Ag5SiTe6 [C2/m]; r²SCAN+rVV10; imaginary part of the interband dielectric function at 0.5 eV 98; imaginary part of the interband dielectric function at 0.75 eV 64; imaginary part of the interband dielectric function at 1 eV 32; imaginary part of the interband dielectric function at 1.25 eV 17; imaginary part of the interband dielectric function at 1.5 eV 11; imaginary part of the interband dielectric function at 2 eV 8.1
Al12Cu7Sr2 [P-3]; r²SCAN; minimum Cu–Al interatomic distance 2.47 Å; minimum Sr–Cu interatomic distance 3.18 Å
Fe3YSi2 [P6_3/mmc]; r²SCAN; unscreened free-electron (Drude) plasma energy 4.04 eV; minimum unscreened plasma energy over polarizations 2.78 eV; energy of the lowest-lying plasmon 17.14 eV; −Re(ε)/Im(ε) at a wavelength of 633 nm 0.11; solar-weighted absorptance of an optically thick sample 44 %; light transmittance τv of a 10 nm layer 29 %
Sn4GaMg3 [Pmmm]; r²SCAN; minimum Ga–Sn interatomic distance 3.12 Å; minimum Mg–Sn interatomic distance 3.12 Å
IrBi2AgO6 [R3]; r²SCAN; Ir 5d orbital occupancy per atom 6.6; centre of gravity of the occupied Ir 5d states with respect to the Fermi energy -3.79 eV; O 2p orbital occupancy per atom 4.9; centre of gravity of the occupied O 2p states with respect to the Fermi energy -4.34 eV
MnCuRbBr6 [C2]; r²SCAN+U+rVV10; E_hull 85 meV per atom; crystal density 3.90 g/cm^3
Al2ZnAu4Sr [R-3m]; r²SCAN; CIE L* 86; CIELAB a* (+ red, − green) 0.00; CIELAB yellow-blue coordinate b* 5; colour coordinate C* (CIELAB) 5
AlCu6 [R-3]; r²SCAN; free-carrier plasma frequency 7.92 eV; RMS Fermi velocity 9.59 ×10⁵ m/s; ρλ 7.84 ×10⁻¹⁶ Ω m²; minimum plasma frequency 7.69 eV; highest plasma frequency ωp in any direction 8.03 eV; ρλ product along the best axis 7.63 ×10⁻¹⁶ Ω m²